{"compound": "Ba₂WO₃F₄", "space_group": "Cc", "system": "substitutional As impurity at the O site (site 3 of 3), 1 in 12", "method": "HSE06", "ΔE_sub [eV]": 6.99}
{"compound": "beta-Ca₃N₂", "system": "substitutional Ag impurity at the Ca site, 1 in 18", "method": "PBEsol", "ΔE_sub [eV]": 3.02}
{"compound": "Ba2TaRuO6", "space_group": "Cmmm", "system": "Cl substituting for O (next to 2 Ru), 1 in 18", "method": "PBEsol", "remark": "doubtful: it relaxed to a cell whose proportions differ from the given one's by over 8%", "ΔE_sub [eV]": 2.25}
{"compound": "rock salt PbS", "system": "substitutional Mg impurity at the Pb site, 1 in 16", "method": "SevenNet-0 (machine-learned potential)", "ΔE_sub [eV]": -1.32}
{"compound": "Mg₄STe₃", "space_group": "Pmn2₁", "system": "substitutional Se impurity at the S site, 1 in 4", "method": "r²SCAN", "ΔE_sub [eV]": 0.34}
{"compound": "Sc5Sb3S", "space_group": "P-31m", "system": "N substituting for S, 1 in 6", "method": "optB88-vdW", "remark": "doubtful: it includes the strain energy of another functional's geometry", "ΔE_sub [eV]": 0.46}
{"compound": "Zr3Si3N8", "space_group": "R3", "system": "Ge substituting for N (next to 3 Zr), 1 in 16", "method": "LDA", "remark": "doubtful: it includes the strain energy of another functional's geometry", "ΔE_sub [eV]": 6.79}
{"compound": "SrPtZn", "space_group": "P6̄m2", "system": "substitutional Ni impurity at the Zn site, 1 in 8", "method": "r2SCAN+rVV10", "remark": "doubtful", "ΔE_sub [eV]": 0.95}
{"compound": "CuSbSnS₄", "space_group": "Imma", "system": "substitutional Ti impurity at the Sn site, 1 in 4", "method": "MACE-MPA-0 (machine-learned potential)", "ΔE_sub [eV]": -2.81}
{"compound": "B2 TiCo", "system": "substitutional Si impurity at the Co site, 1 in 16", "method": "r2SCAN+rVV10", "remark": "doubtful: it includes the strain energy of another functional's geometry", "ΔE_sub [eV]": -0.35}
{"compound": "CsLiHgSe₂", "space_group": "Cmme", "system": "substitutional In impurity at the Hg site, 1 in 6", "method": "r²SCAN", "ΔE_sub [eV]": 0.86}
{"compound": "isoferroplatinum (FePt₃)", "system": "substitutional Sc impurity at the Fe site, 1 in 8", "method": "TM", "remark": "not the ground state; doubtful: it includes the strain energy of another functional's geometry", "ΔE_sub [eV]": -3.12}
{"compound": "V5RuGe2", "space_group": "P-4m2", "system": "Cu substituting for Ru, 1 in 4", "method": "MACE-MPA-0 (machine-learned potential)", "ΔE_sub [eV]": 1.45}
{"compound": "Ta₃Nb₅P₈", "space_group": "P1", "system": "substitutional Si impurity at the P site (site 1 of 5), 1 in 16", "method": "HSE06", "remark": "doubtful: it includes the strain energy of another functional's geometry", "ΔE_sub [eV]": 1.81}
{"compound": "Au", "space_group": "Im-3m", "system": "Zr substituting for Au, 1 in 32", "method": "r²SCAN", "remark": "doubtful", "ΔE_sub [eV]": -1.82}
{"compound": "FeCo4Ga3", "space_group": "R-3m", "system": "Ni substituting for Co (8-fold site), 1 in 16", "method": "optPBE-vdW", "remark": "doubtful: it includes the strain energy of another functional's geometry", "ΔE_sub [eV]": -0.06}
{"compound": "PdSeO₃", "system": "substitutional P impurity at the O site (3-fold site) in a sheet, 1 in 18", "method": "vdW-DF-C09", "remark": "doubtful: it includes the strain energy of another functional's geometry", "ΔE_sub [eV]": 0.32}
{"compound": "Cu₂CdGeTe₄", "space_group": "I4̄2m", "system": "substitutional Mn impurity at the Cu site, 1 in 8", "method": "r²SCAN", "ΔE_sub [eV]": -0.25}
{"compound": "La₂AsSb", "space_group": "R3̄m", "system": "substitutional Sn impurity at the Sb site, 1 in 7", "method": "MACE-MPA-0 (machine-learned potential)", "ΔE_sub [eV]": 1.52}
{"compound": "Cu₂Al₃", "space_group": "P3̄m1", "system": "substitutional Ag impurity at the Al site (11-fold site), 1 in 18", "method": "r²SCAN", "remark": "doubtful", "ΔE_sub [eV]": -0.06}
{"compound": "Pd₁₃Si₂", "space_group": "P1̄", "system": "substitutional Bi impurity at the Si site, 1 in 4", "method": "HSE06", "ΔE_sub [eV]": 1.54}
{"compound": "Sc₄AgZn", "space_group": "P4/mmm", "system": "substitutional Cd impurity at the Zn site, 1 in 4", "method": "MACE-MPA-0 (machine-learned potential)", "ΔE_sub [eV]": 0.27}
{"compound": "tetragonal PbTiO3", "space_group": "P4mm", "system": "Sn substituting for Pb, 1 in 8", "method": "PBEsol", "ΔE_sub [eV]": 0.09}
{"compound": "MgRh₃B", "space_group": "C2", "system": "substitutional Zn impurity at the Mg site, 1 in 6", "method": "PET-OMAD-S (machine-learned potential)", "ΔE_sub [eV]": 0.59}
{"compound": "X1-Lu₂SiO₅", "system": "substitutional Se impurity at the O site (site 2 of 5), 1 in 20", "method": "optB86b-vdW", "remark": "doubtful: it includes the strain energy of another functional's geometry", "ΔE_sub [eV]": 4.88}
{"compound": "IrAl₂", "space_group": "P31m", "system": "substitutional Sn impurity at the Al site (13-fold site), 1 in 36", "method": "OFR2", "remark": "doubtful: it includes the strain energy of another functional's geometry", "ΔE_sub [eV]": 1.41}
{"compound": "YAsTe", "space_group": "Pnma", "system": "substitutional Bi impurity at the Te site, 1 in 8", "method": "r2SCAN+D3(BJ)", "remark": "doubtful: the cells may differ in a second way, such as a distortion that only some of them made, so their differences needn't come from the stated change", "ΔE_sub [eV]": 1.88}
{"compound": "Pb₅SSe₄", "space_group": "I4/m", "system": "substitutional Ge impurity at the Pb site (next to 2 S and 4 Se), 1 in 15", "method": "optB88-vdW", "remark": "doubtful: it includes the strain energy of another functional's geometry", "ΔE_sub [eV]": 0.97}
{"compound": "WMn₄Ru", "space_group": "F4̄3m", "system": "substitutional Hf impurity at the W site, 1 in 4", "method": "r²SCAN", "ΔE_sub [eV]": -0.40}
{"compound": "WMoS2Te2", "space_group": "R3m", "system": "Bi substituting for Mo, 1 in 4", "method": "LDA", "remark": "doubtful: it includes the strain energy of another functional's geometry", "ΔE_sub [eV]": 4.32}
{"compound": "AgCuGa₂Se₂Te₂", "space_group": "C2", "system": "substitutional I impurity at the Te site, 1 in 10", "method": "AM05", "remark": "doubtful: it includes the strain energy of another functional's geometry", "ΔE_sub [eV]": 0.62}
{"compound": "CaH₂PbO₂Br₂", "space_group": "Cm", "system": "substitutional F impurity at the O site (3-fold site), 1 in 8", "method": "HSE06", "ΔE_sub [eV]": 1.76}